Computed values

Within r²SCAN+rVV10, AsIMo (R3m) (under uniaxial strain of +2% in the [11̄00] direction) is found to have a density of electronic states g(E) within roughly 0.2 eV on either side of the Fermi level of 0.221 states/eV per atom and an average vF of 3.466 10⁵ m/s.
As₂B₃GaSb₂ (P3m1) (under uniaxial strain of +0.8% in the [0001] direction) was studied in DFT (PBEsol), where its density of electronic states g(E) within roughly 0.2 eV on either side of the Fermi level equals 0.058 states/eV per atom, its E_strain equals 0.867 meV atom⁻¹ and its σ_uniaxial (tensile > 0) equals 1.940 GPa.